1. Cs2PbBr3I in I4mm: TASK harmonic average of the effective mass of holes over crystal directions 0.416 m_e
2. Mg6HfZr2In3 in C2/m: SevenNet-0 (machine-learned potential) volume per atom 21.7 Å^3/atom
3. Cd3Hg2S4Te in Imm2: PET-MAD-S 1.6 (machine-learned potential) volume per atom 27.4 Å^3/atom
4. CsRbTe in F-43m: WC bulk elastic modulus 13 GPa
5. MgSc2Co2 in Immm, under an applied pressure of 1.5 GPa: PET-OMat-S (machine-learned potential) lowest q = 0 optical phonon frequency ν_opt (minus sign if imaginary) 126.9 cm^-1
6. TiSiO4 in P6_3mc: SCAN (remark: doubtful: it includes the strain energy of another functional's geometry) formation energy per atom -3.15 eV atom⁻¹
7. LiCa2Mg3Au6 in Cmmm: OFR2 (remark: doubtful: the cell and its end members may not have kept one structure) mixing energy relative to CaMgAu2 and LiMgAu2 in the P4/mmm structure 19.56 meV atom⁻¹
8. Sc2FeRuIn2 in Amm2: HSE06 a-axis lattice constant 4.666 Å, lattice parameter b 4.664 Å, lattice parameter c 9.753 Å, theoretical density 7.455 g/cm^3, mean distance to the closest neighbouring atom 2.731 Å, d_min(Ru–first shell) 2.694 Å
9. ScAsSSe3 in P1: optB88-vdW (remark: without LO-TO splitting) highest-frequency Γ mode without LO–TO splitting 389 cm^-1
10. Ca2MgN6C6O6 in R-3: r2SCAN (remark: doubtful) CBM effective mass 2.15 m_e
11. BaScGeF in P4/nmm, under biaxial strain of -1% in the (110) plane: r2SCAN lowest q = 0 optical phonon frequency ν_opt (minus sign if imaginary) 53.18 cm^-1
12. Ti2Cd in I4/mmm, same cell size and shape as Ti2Ir: PBEsol lowest q = 0 optical phonon frequency ν_opt (minus sign if imaginary) 217.4 cm^-1
13. HgZn4Se2Te3 in R3m, +1.2% [11-20] uniaxial strain: r2SCAN E(ε) − E(0) 0.732 meV atom⁻¹, stress along the uniaxial loading direction (positive for tension) 0.706 GPa
14. Cd3Zn2SeTe4 in I-4m2: SG4 (remark: without LO-TO splitting) highest-frequency Γ mode without LO–TO splitting 192 cm^-1
15. SrAl2SnO6 in R-3: r2SCAN static relative permittivity 8.9
16. SrPdAs in P6_3/mmc: optB88-vdW volume per atom 24.0 Å^3/atom
17. Sc6CoPtCu4 in C2/m: HSE06 volume per atom 17.0 Å^3/atom
18. hcp Pd in P6_3/mmc: optB88-vdW DOS within ~0.4 eV of EF 1.963 states/eV per atom, directionally averaged bare plasma frequency 6.381 eV, ħω_p,c 6.326 eV, direction-averaged ρλ 4.290 10⁻¹⁶ Ω m², basal-plane resistivity scaling figure of merit (ρ0λ) 4.050 10⁻¹⁶ Ω m², out-of-plane (c-axis) ρλ product 4.865 10⁻¹⁶ Ω m²; vs experimental value: Pd (Fm-3m): plasma energy = 5.5 eV
19. NbMo2Se2Te4 in P3m1: rVV10 (remark: without LO-TO splitting) highest-frequency Γ mode without LO–TO splitting 271 cm^-1
20. MoAu3Zn2 in P4/mmm, same cell size and shape as MoRh3Zn2: r2SCAN mean distance to the closest neighbouring atom 2.603 Å, average nearest-neighbor distance at the 12-coordinate Au site 2.703 Å
21. ZrPb in Cmcm: PBEsol calculated band gap 0.00 eV
22. MgGaAlSe2Te2 in C2: vdW-DF volume per atom 31.6 Å^3/atom
23. In2Ga2P3As in R3m: TM volume per atom 23.3 Å^3/atom
24. GaSbSSe3 in P1: PBEsol harmonic average of the effective mass of holes over crystal directions 0.349 m_e, Hill shear modulus 8.92 GPa, E_Hill 22.53 GPa, Voigt-Reuss-Hill Poisson ratio ν_VRH 0.263, aggregate compressional wave velocity VP 2.431 km s⁻¹